| Compound | Space group | Case | Method | Result |
|---|---|---|---|---|
| La₂Zn₂Al₃ | Cmcm | Y incorporated on the La sublattice (Y_La) (12-fold site), 25% Y-doped | HSE06 hybrid DFT | average DOS within approximately ±0.4 eV of the Fermi level 0.391 states/eV per atom |
| CuMn₂S₄ | Fd3̄m | - | DFT (PBEsol) | average DOS within approximately ±0.4 eV of the Fermi level 0.468 states/eV per atom; spin polarization P close to the Fermi level -56.69 %; GH 46.11 GPa; Young's modulus (Voigt–Reuss–Hill average) 122.0 GPa; c11 174.7 GPa; c12 84.22 GPa |
| CaInB₂O₆ | R3̄ | - | HSE06 hybrid DFT | average DOS within approximately ±0.4 eV of the Fermi level 0.334 states/eV per atom |
| Mo₂Al₂B₇C | P1 | intermediate pair configuration | HSE06 hybrid DFT | average DOS within approximately ±0.4 eV of the Fermi level 0.204 states/eV per atom |
| SrCu₂SnSb₂ | P3̄m1 | neutral Sb vacancy (V_Sb), simulation box of 24 atoms | DFT (PBEsol) | average DOS within approximately ±0.4 eV of the Fermi level 0.376 states/eV per atom |
| SnSTe | I4₁md | - | PBEsol+D3(BJ) | average DOS within approximately ±0.4 eV of the Fermi level 0.371 states/eV per atom |
| Ti₂TaRuAl₄ | Pmm2 | Mo incorporated on the Ta sublattice (Mo_Ta), substitution level 1/4 | HSE06 hybrid DFT | average DOS within approximately ±0.4 eV of the Fermi level 0.467 states/eV per atom |
| 1T-NbTe₂ | - | - | optB88-vdW | average DOS within approximately ±0.4 eV of the Fermi level 0.587 states/eV per atom |
| Ca₂Pd₆Sb₃ | P31m | In incorporated on the Sb sublattice (In_Sb), substitution level 1/9 | DFT (PBEsol) | average DOS within approximately ±0.4 eV of the Fermi level 0.437 states/eV per atom |
| RuPd₂NiGe₂ | P4₂/nmc | - | DFT-LDA | average DOS within approximately ±0.4 eV of the Fermi level 0.776 states/eV per atom |
| Nb₂VCN₂ | Pm | B incorporated on the C sublattice (B_C) (site 1 of 2), substitution level 1/4 | DFT (PBEsol) | average DOS within approximately ±0.4 eV of the Fermi level 0.575 states/eV per atom |
| MgPtTe | F-43m | neutral Mg-on-Pt antisite, 24-atom cell | WC | average DOS within approximately ±0.4 eV of the Fermi level 0.293 states/eV per atom |
| Pt₈LiCu₂₃ | P4/mmm | - | r2SCAN+D3(BJ)-ATM | average DOS within approximately ±0.4 eV of the Fermi level 0.440 states/eV per atom |
| Ti₃Sn | Pm3̄n | - | MS-B86bl | average DOS within approximately ±0.4 eV of the Fermi level 1.457 states/eV per atom |
| Ti₃ZrO | Pm3̄m | - | AM05 | average DOS within approximately ±0.4 eV of the Fermi level 0.942 states/eV per atom |
| κ-Zr₉Mo₄O₃ | - | F incorporated on the O sublattice (F_O), substitution level 1/6 | HSE06 hybrid DFT | average DOS within approximately ±0.4 eV of the Fermi level 0.482 states/eV per atom |